crystal & space group & case & functional & remark & result \\
\hline
BaZn & Pm-3m & (110) surface, 16.9 Å film & r²SCAN & - & density of states within about 0.2 eV of the Fermi energy 0.883 states/eV per atom \\
manganese iron arsenide MnFeAs & F$\bar{4}$3m & (110)-oriented surface, 7.7 Å thick & r²SCAN & doubtful & density of states within about 0.2 eV of the Fermi energy 0.621 states/eV per atom; near-E$_F$ spin polarization 22.45 %; largest local magnetic moment (spin contribution) 4.035 Bohr magnetons \\
strontium copper nickel phosphide SrCuNiP$_2$ & I$\bar{4}$m2 & (100)-oriented surface, 12.0 Å thick & rMS-RPBEl & - & density of states within about 0.2 eV of the Fermi energy 0.378 states/eV per atom \\
yttrium niobium nitride YNbN$_2$ & Pnma & (100)-oriented surface, 14.0 Å thick & r2SCAN+SOC & - & density of states within about 0.2 eV of the Fermi energy 0.317 states/eV per atom \\
Ca-Ag-In-Ga compound Ca$_4$Ag$_2$InGa & R$\bar{3}$m & (11$\bar{2}$0)-oriented surface, 13.0 Å thick & r2SCAN+SOC & - & density of states within about 0.2 eV of the Fermi energy 0.603 states/eV per atom \\
Ti-Ta-Nb compound TiTa$_6$Nb$_2$ & P$\bar{3}$m1 & (0001)-oriented surface, 17.0 Å thick & r2SCAN+SOC & - & density of states within about 0.2 eV of the Fermi energy 1.442 states/eV per atom \\
Mg-Cu-Al compound Mg$_2$CuAl & P4mm & - & WC & - & density of states within about 0.2 eV of the Fermi energy 0.350 states/eV per atom; mean Fermi velocity ⟨v$_F$⟩ 9.874 10⁵ m/s \\
(001) Sb$_5$Se$_8$ surface & F$\bar{4}$3m & 5.8 Å thick & GGA-PBEsol & - & density of states within about 0.2 eV of the Fermi energy 0.348 states/eV per atom \\
(101) Mo$_4$BSi surface & P4/mcc & 9.2 Å thick & HSE12s & - & density of states within about 0.2 eV of the Fermi energy 0.367 states/eV per atom \\
Zr-Au-Al compound ZrAu$_2$Al & Fm$\bar{3}$m & - & HSE & doubtful & density of states within about 0.2 eV of the Fermi energy 0.273 states/eV per atom \\
Nb-V-Fe compound NbVFe$_2$ & P4/mmm & - & DFT-LDA & - & density of states within about 0.2 eV of the Fermi energy 1.086 states/eV per atom; mean Fermi velocity ⟨v$_F$⟩ 2.751 10⁵ m/s; largest local magnetic moment (spin contribution) 0.000 Bohr magnetons \\
zirconium aluminum arsenide Zr$_6$AlAs$_2$ & P$\bar{6}$2m & (10$\bar{1}$0)-oriented surface, 19.0 Å thick & r2SCAN+D3(BJ) & - & density of states within about 0.2 eV of the Fermi energy 0.693 states/eV per atom \\
Ti2VSi2Ge & Cmmm & (010) surface, 4.3 Å film & optB88-vdW & - & density of states within about 0.2 eV of the Fermi energy 0.724 states/eV per atom \\
niobium palladium silicide NbPdSi & Pnma & (110)-oriented surface, 6.5 Å thick & GGA-PBEsol & - & density of states within about 0.2 eV of the Fermi energy 0.740 states/eV per atom \\
Nb-Ru compound Nb$_8$Ru & I4/mmm & (101)-oriented surface, 9.2 Å thick & GAM & - & density of states within about 0.2 eV of the Fermi energy 1.042 states/eV per atom \\
Ta6Nb & R-3 & (11-20) surface, 12.3 Å film & HSE & - & density of states within about 0.2 eV of the Fermi energy 1.085 states/eV per atom \\
Cu2AsSe2S & Cmc21 & (010) surface, 11.0 Å film & r²SCAN & - & density of states within about 0.2 eV of the Fermi energy 0.553 states/eV per atom \\
potassium technetium chloride K$_2$TcCl$_6$ & - & (111)-oriented film, ~11 Å thick, outermost K replaced by Rb & r²SCAN & - & density of states within about 0.2 eV of the Fermi energy 1.364 states/eV per atom \\
Ba-Cd compound BaCd & Pm$\bar{3}$m & - & GGA-PBEsol & - & density of states within about 0.2 eV of the Fermi energy 0.711 states/eV per atom; mean Fermi velocity ⟨v$_F$⟩ 6.299 10⁵ m/s \\
indium gold zirconium telluride InAuZrTe$_3$ & Cmcm & (010)-oriented surface, 14.9 Å thick & r²SCAN & - & density of states within about 0.2 eV of the Fermi energy 0.115 states/eV per atom \\
(010) ordered Zr$_{0.6}$Ti$_{0.4}$N surface & Immm & 4.4 Å thick & SOGGA & doubtful & density of states within about 0.2 eV of the Fermi energy 0.464 states/eV per atom \\
vanadium molybdenum telluride V$_2$MoTe$_6$ & C2/m & 2D slab, thickness of 2 layers & TASK & doubtful & density of states within about 0.2 eV of the Fermi energy 0.276 states/eV per atom \\
hafnium zirconium bismuth antimonide HfZrBiSb & - & (11$\bar{2}$0)-oriented film, ~10 Å thick, outermost Bi replaced by As & optB88-vdW & - & density of states within about 0.2 eV of the Fermi energy 0.721 states/eV per atom \\
Y-Zr-Ga compound YZr$_2$Ga & - & (110)-oriented film, slab thickness of about 8 Å, surface indexed in the ordered cell & GGA-PBEsol & - & density of states within about 0.2 eV of the Fermi energy 1.188 states/eV per atom \\
Sr-Au-Cu compound Sr$_2$AuCu & P2$_1$/m & (100)-oriented surface, 11.5 Å thick & HSE & - & density of states within about 0.2 eV of the Fermi energy 0.402 states/eV per atom \\
Pt-Ni-Cu compound PtNi$_2$Cu$_3$ & P3m1 & (11$\bar{2}$0)-oriented surface, 6.5 Å thick & HISS & - & density of states within about 0.2 eV of the Fermi energy 0.238 states/eV per atom; near-E$_F$ spin polarization -7.96 %; largest local magnetic moment (spin contribution) 1.011 Bohr magnetons \\
Pd-Cu-In compound Pd$_7$Cu$_4$In & P$\bar{1}$ & (001)-oriented surface, 13.2 Å thick & optPBE-vdW & - & density of states within about 0.2 eV of the Fermi energy 0.469 states/eV per atom \\
Co2GaGe2 & P-3m1 & (0001) surface, 4.7 Å film & rMS-RPBEl & - & density of states within about 0.2 eV of the Fermi energy 0.704 states/eV per atom \\
Rh-Ga-Al compound Rh$_3$Ga$_2$Al$_2$ & R$\bar{3}$m & (0001)-oriented surface, 6.7 Å thick & GGA-PBEsol & - & density of states within about 0.2 eV of the Fermi energy 0.507 states/eV per atom \\
Nb3Ni2 & I4/mmm & (110) surface, 4.5 Å film & AM05 & - & density of states within about 0.2 eV of the Fermi energy 1.234 states/eV per atom \\
Ba-Ir-Ga compound BaIrGa$_2$ & P6$_3$/mmc & (10$\bar{1}$0)-oriented surface, 3.7 Å thick & r2SCAN+D3(BJ)-ATM+SOC & - & density of states within about 0.2 eV of the Fermi energy 0.729 states/eV per atom \\
Y-Sc-Cu compound Y$_2$ScCu$_3$ & P4/mmm & (101)-oriented surface, 15.9 Å thick & SOGGA & - & density of states within about 0.2 eV of the Fermi energy 0.765 states/eV per atom \\